First-principles data

Q: What does r²SCAN give for Tl₂PaTaO₈ (#65)?
A: The splitting of the top two valence bands is 0.06 eV.

Q: What does r2SCAN+U+rVV10 shifted to the HSE06 gap give for RbLiMnI₄ (#82)?
A: The absorption threshold for vertical transitions at α = 1 μm⁻¹ is 4.15 eV, the calculated onset energy in excess of the band gap Eg is 0.08 eV, the absorption threshold for vertical transitions at α = 10 μm⁻¹ is 4.82 eV, the direct absorption coefficient at 589 nm is 0.00 per μm and the theoretical maximum power conversion efficiency of a 0.5 μm thick solar cell from direct absorption is 0.0 %.

Task: estimate the r²SCAN result for CaLa₂Ni₆Pt₃ (#166).
Answer: La magnetic moment -0.06 Bohr magnetons and Ni magnetic moment 0.34 Bohr magnetons

Task: estimate the HSE06 result for BaSi₇N₁₀ (#7).
Answer: calculated direct band gap 5.50 eV and calculated band gap including spin-orbit coupling 5.28 eV